Calculated properties

r2SCAN run on Cr3WTi2C6 (C2/m) finished: magnetic moment per atom = 0.52 μB/atom
HSE06 run on B2 NiMn (Pm-3m), -2% uniaxial strain along [001] finished: magnetic moment per atom = 2.50 μB/atom
SOGGA run on Fe2Pd2Ni3 (C2/m), +0.8% biaxial strain in the (001) plane finished: magnetic moment per atom = 1.18 μB/atom
HSE06 run on H4MnO2F2 (C2/m), on the lattice of H4CuO2F2 finished: magnetic moment per atom = 0.56 μB/atom
PBEsol run on AuCuFe2O4 (P-6m2) (remark: doubtful: it relaxed to a cell whose proportions differ from the given one's by over 8%) finished: magnetic moment per atom = 0.26 μB/atom
SCAN+rVV10 run on ZrV3S5Te3 (P3m1) finished: magnetic moment per atom = 0.31 μB/atom
r2SCAN run on Fe6GaGe (P-6m2), -3% biaxial strain in the (0001) plane, other dimensions held finished: magnetic moment per atom = 1.78 μB/atom
r2SCAN+rVV10 run on C4H12Br4FeAs (F-43m), at 3 GPa finished: magnetic moment per atom = 0.23 μB/atom
rMS-RPBEl run on Fe2IrZn (Cmmm), spins up-up-down finished: magnetic moment per atom = 0.46 μB/atom
r2SCAN run on CrCo2CuN (P4/mmm) finished: magnetic moment per atom = 1.09 μB/atom
SOGGA run on Mn2PtIn3 (P4/mmm), on the lattice of Mn2NiIn3 finished: magnetic moment per atom = 0.90 μB/atom
r2SCAN run on CoAu2SnIn (P3m1), spins alternating (10-11) planes finished: magnetic moment per atom = 0.00 μB/atom
r2SCAN run on Ta2CrFeRu2 (C2/m), +4.5% uniaxial strain along [100] (remark: doubtful) finished: magnetic moment per atom = 0.12 μB/atom
r2SCAN run on ScMnGe (P4/nmm) finished: magnetic moment per atom = 1.25 μB/atom
BLYP run on Mg2Fe3Ga (R-3m) finished: magnetic moment per atom = 1.00 μB/atom
PBEsol+SOC run on CoNi5 (P2/m) finished: magnetic moment per atom = 0.78 μB/atom